First-principles data

With ωB97M-V//ωB97X-D3(BJ), we obtain for the gas-phase dissociation InMe(SH)⁻ → In(SH) + CH3⁻ (remark: not checked against measurements) a dissociation energy at 0 K of 2.71 eV.

Calculations on the gas-phase dissociation C2F2⁺ → CF⁺ + CF (parent molecule: difluoroacetylene) with ωB97M-V//ωB97X-D3(BJ) (remark: not checked against measurements) yield a dissociation energy at 0 K of 3.10 eV.

Calculations on the reaction BH(OH)⁺(g) → BH⁺(g) + OH(g) with ωB97M-V//ωB97X-D3(BJ) (remark: not checked against measurements) yield a dissociation energy at 0 K of 8.44 eV.

With ωB97M-V//ωB97X-D3(BJ), we obtain for gas-phase fragmentation of the HfF3(NH3)⁻ anion to HfF3⁻ and neutral NH3 (remark: not checked against measurements) a dissociation energy at 0 K of 0.34 eV.

Calculations on the gas-phase dissociation SnH2⁺ (in loosely held pieces) → SnH + H⁺ with ωB97M-V//ωB97X-D3(BJ) (remark: not checked against measurements) yield a dissociation energy at 0 K of 8.32 eV.

With ωB97M-V//ωB97X-D3(BJ), we obtain for FCO⁺ → F⁺ + CO in the gas phase (remark: not checked against measurements) a dissociation energy at 0 K of 9.59 eV.

Calculations on the gas-phase dissociation Co(CO)2(NO)(N2)⁺ → Co(CO)(NO)(N2) + CO⁺ with ωB97M-V//ωB97X-D3(BJ) (remark: not checked against measurements; spin-contaminated) yield a dissociation energy at 0 K of 8.09 eV.

With ωB97M-V//ωB97X-D3(BJ), we obtain for the gas-phase dissociation Ti(NEt2)2⁺ (rearranged) → Ti(NEt2) + NEt2⁺ (rearranged) (remark: not checked against measurements; a ground state's spin is unsure) a dissociation energy at 0 K of 3.42 eV.

With ωB97M-V//ωB97X-D3(BJ), we obtain for the gas-phase dissociation SnF4(thf)⁺ (in loosely held pieces) → SnF3(thf)⁺ + F (thf: tetrahydrofuran) (remark: not checked against measurements) a dissociation energy at 0 K of 2.16 eV.

With ωB97M-V//ωB97X-D3(BJ), we obtain for the unimolecular decomposition C2F5I⁻ → I⁻ + C2F5 in vacuum (parent molecule: pentafluoroiodoethane) (remark: not checked against measurements) a dissociation energy at 0 K of 0.64 eV.

With ωB97M-V//ωB97X-D3(BJ), we obtain for the gas-phase dissociation W(OH)⁻ → W + OH⁻ (remark: not checked against measurements; includes a large, rough spin-orbit shift; a ground state's spin is unsure) a dissociation energy at 0 K of 3.78 eV.

Calculations on the reaction Sn(OH)4⁺(g) → Sn(OH)3⁺(g) + OH(g) with ωB97M-V//ωB97X-D3(BJ) (remark: not checked against measurements) yield a dissociation energy at 0 K of 1.16 eV.